r2SCAN run on ScZrSb [I4/mmm], 121Sb Mössbauer spectrum finished: antimony isomer shift referenced to InSb = 2.12 mm/s, Sb quadrupole coupling constant = 0.20 mm/s, Sb-site Vzz = -0.46 ×10²¹ V/m², ηQ(Sb) = 0.00
r2SCAN run on V6SnSb [Pm-3], 121Sb Mössbauer spectrum finished: antimony isomer shift referenced to InSb = 3.47 mm/s, Sb quadrupole coupling constant = 0.00 mm/s
r2SCAN run on BaZnSbF [P4/nmm], 121Sb Mössbauer spectrum finished: antimony isomer shift referenced to InSb = 0.94 mm/s, Sb quadrupole coupling constant = 1.63 mm/s, Sb-site Vzz = -3.71 ×10²¹ V/m², ηQ(Sb) = 0.00
r2SCAN run on NiIrSb [P4/nmm], 121Sb Mössbauer spectrum finished: antimony isomer shift referenced to InSb = 3.43 mm/s, Sb quadrupole coupling constant = 3.56 mm/s, Sb-site Vzz = -8.12 ×10²¹ V/m², ηQ(Sb) = 0.00
r2SCAN run on Y2Rh4Ge3Sb [P-4m2], 121Sb Mössbauer spectrum finished: antimony isomer shift referenced to InSb = 2.20 mm/s, Sb quadrupole coupling constant = 6.13 mm/s, Sb-site Vzz = -14.0 ×10²¹ V/m², ηQ(Sb) = 0.00
r2SCAN run on SnRuSbO6 [P42nm], 121Sb Mössbauer spectrum finished: antimony isomer shift referenced to InSb = 6.82 mm/s, Sb quadrupole coupling constant = -2.23 mm/s, Sb-site Vzz = 5.08 ×10²¹ V/m², ηQ(Sb) = 0.53
r2SCAN run on Ho3Cu3Sb4 [I-43d], 121Sb Mössbauer spectrum finished: antimony isomer shift referenced to InSb = 1.25 mm/s, Sb quadrupole coupling constant = 7.29 mm/s, Sb-site Vzz = -16.6 ×10²¹ V/m², ηQ(Sb) = 0.00
r2SCAN+rVV10 run on MgSbSe2Br [C2/m], 121Sb Mössbauer spectrum finished: antimony isomer shift referenced to InSb = -6.10 mm/s, Sb quadrupole coupling constant = 8.35 mm/s, Sb-site Vzz = -19.0 ×10²¹ V/m², ηQ(Sb) = 0.04
r2SCAN+rVV10 run on Ba6Bi2SbAt3 [C2/m], 121Sb Mössbauer spectrum finished: antimony isomer shift referenced to InSb = 1.14 mm/s, Sb quadrupole coupling constant = -1.98 mm/s, Sb-site Vzz = 4.51 ×10²¹ V/m², ηQ(Sb) = 0.01
r2SCAN+rVV10 run on LiTl2SbS4 [I-4], 121Sb Mössbauer spectrum finished: antimony isomer shift referenced to InSb = 2.54 mm/s, Sb quadrupole coupling constant = -1.03 mm/s, Sb-site Vzz = 2.35 ×10²¹ V/m², ηQ(Sb) = 0.00
r2SCAN+rVV10 run on La3Sb2Se [Immm], 121Sb Mössbauer spectrum finished: antimony isomer shift referenced to InSb = 1.12 mm/s, Sb quadrupole coupling constant = 0.27 mm/s, Sb-site Vzz = -0.62 ×10²¹ V/m², ηQ(Sb) = 0.31
r2SCAN+rVV10 run on SbTe3 [C2/m], 121Sb Mössbauer spectrum finished: antimony isomer shift referenced to InSb = -4.01 mm/s, Sb quadrupole coupling constant = 0.24 mm/s, Sb-site Vzz = 0.54 ×10²¹ V/m², ηQ(Sb) = 0.98
r2SCAN+rVV10 run on LaPtSb [P63mc], 121Sb Mössbauer spectrum finished: antimony isomer shift referenced to InSb = 1.97 mm/s, Sb quadrupole coupling constant = 4.97 mm/s, Sb-site Vzz = -11.3 ×10²¹ V/m², ηQ(Sb) = 0.00
r2SCAN+rVV10 run on Ag2AlSbTe4 [I-4], 121Sb Mössbauer spectrum finished: antimony isomer shift referenced to InSb = -7.27 mm/s, Sb quadrupole coupling constant = 0.66 mm/s, Sb-site Vzz = -1.51 ×10²¹ V/m², ηQ(Sb) = 0.00
r2SCAN+rVV10 run on AuSbSe [C2/c], 121Sb Mössbauer spectrum finished: antimony isomer shift referenced to InSb = -2.94 mm/s, Sb quadrupole coupling constant = -7.95 mm/s, Sb-site Vzz = 18.1 ×10²¹ V/m², ηQ(Sb) = 0.66
r2SCAN+rVV10 run on anti-K2NiF4-type Ca4Sb2O, 121Sb Mössbauer spectrum finished: antimony isomer shift referenced to InSb = 1.82 mm/s, Sb quadrupole coupling constant = 1.30 mm/s, Sb-site Vzz = -2.96 ×10²¹ V/m², ηQ(Sb) = 0.00
r2SCAN+rVV10 run on BaBiSb [Cmcm], 121Sb Mössbauer spectrum finished: antimony isomer shift referenced to InSb = -1.01 mm/s, Sb quadrupole coupling constant = 19.56 mm/s, Sb-site Vzz = -44.6 ×10²¹ V/m², ηQ(Sb) = 0.22
r2SCAN run on V6AlSb [Amm2], 121Sb Mössbauer spectrum finished: antimony isomer shift referenced to InSb = 3.16 mm/s, Sb quadrupole coupling constant = -1.04 mm/s, Sb-site Vzz = 2.37 ×10²¹ V/m², ηQ(Sb) = 0.10
r2SCAN run on Ba2Mg4Sn3Sb [P-4m2], 121Sb Mössbauer spectrum finished: antimony isomer shift referenced to InSb = -0.89 mm/s, Sb quadrupole coupling constant = 9.95 mm/s, Sb-site Vzz = -22.7 ×10²¹ V/m², ηQ(Sb) = 0.00
r2SCAN+rVV10 run on C7H11Cl4N2Sb [C2/c], 121Sb Mössbauer spectrum finished: antimony isomer shift referenced to InSb = -9.21 mm/s, Sb quadrupole coupling constant = 4.42 mm/s, Sb-site Vzz = -10.1 ×10²¹ V/m², ηQ(Sb) = 0.02
r2SCAN run on sodium metathioantimonite [C2/m], 121Sb Mössbauer spectrum finished: antimony isomer shift referenced to InSb = -6.03 mm/s, Sb quadrupole coupling constant = 10.67 mm/s, Sb-site Vzz = -24.3 ×10²¹ V/m², ηQ(Sb) = 0.07
r2SCAN+rVV10 run on Ti2SbS6 [C2/m], 121Sb Mössbauer spectrum finished: antimony isomer shift referenced to InSb = -1.06 mm/s, Sb quadrupole coupling constant = -1.04 mm/s, Sb-site Vzz = 2.37 ×10²¹ V/m², ηQ(Sb) = 0.32
r2SCAN+rVV10 run on Ag2MnSbSe4 [Pmn21], 121Sb Mössbauer spectrum finished: antimony isomer shift referenced to InSb = -4.50 mm/s, Sb quadrupole coupling constant = -0.61 mm/s, Sb-site Vzz = 1.39 ×10²¹ V/m², ηQ(Sb) = 0.12
r2SCAN run on KMo2SbO8 [P-1], 121Sb Mössbauer spectrum finished: antimony isomer shift referenced to InSb = -5.52 mm/s, Sb quadrupole coupling constant = 13.86 mm/s, Sb-site Vzz = -31.6 ×10²¹ V/m², ηQ(Sb) = 0.19
r2SCAN+rVV10 run on AgSn2SbTe4 [P2/m], 121Sb Mössbauer spectrum finished: antimony isomer shift referenced to InSb = -5.52 mm/s, Sb quadrupole coupling constant = 0.65 mm/s, Sb-site Vzz = -1.48 ×10²¹ V/m², ηQ(Sb) = 0.20
r2SCAN run on Cd2FeSbO6 [R3], 121Sb Mössbauer spectrum finished: antimony isomer shift referenced to InSb = 7.60 mm/s, Sb quadrupole coupling constant = -0.67 mm/s, Sb-site Vzz = 1.53 ×10²¹ V/m², ηQ(Sb) = 0.00
r2SCAN+rVV10 run on Ca2SbF [Cmce], 121Sb Mössbauer spectrum finished: antimony isomer shift referenced to InSb = 1.45 mm/s, Sb quadrupole coupling constant = 1.91 mm/s, Sb-site Vzz = -4.35 ×10²¹ V/m², ηQ(Sb) = 0.25
r2SCAN run on YMgRh4Sb2 [R-3m], 121Sb Mössbauer spectrum finished: antimony isomer shift referenced to InSb = 2.85 mm/s, Sb quadrupole coupling constant = -5.52 mm/s, Sb-site Vzz = 12.6 ×10²¹ V/m², ηQ(Sb) = 0.00
r2SCAN run on ZrNiSb [Pnma], 121Sb Mössbauer spectrum finished: antimony isomer shift referenced to InSb = 2.93 mm/s, Sb quadrupole coupling constant = -4.06 mm/s, Sb-site Vzz = 9.26 ×10²¹ V/m², ηQ(Sb) = 0.13
r2SCAN+rVV10 run on Cs3SbSeS3 [R3c], 121Sb Mössbauer spectrum finished: antimony isomer shift referenced to InSb = 2.57 mm/s, Sb quadrupole coupling constant = 1.19 mm/s, Sb-site Vzz = -2.71 ×10²¹ V/m², ηQ(Sb) = 0.00
r2SCAN run on Ti5MnSb2 [I4/mcm], 121Sb Mössbauer spectrum finished: antimony isomer shift referenced to InSb = 2.08 mm/s, Sb quadrupole coupling constant = -5.90 mm/s, Sb-site Vzz = 13.5 ×10²¹ V/m², ηQ(Sb) = 0.93
r2SCAN+rVV10 run on Ca2InBiSb [P21/m], 121Sb Mössbauer spectrum finished: antimony isomer shift referenced to InSb = 1.36 mm/s, Sb quadrupole coupling constant = -9.17 mm/s, Sb-site Vzz = 20.9 ×10²¹ V/m², ηQ(Sb) = 0.28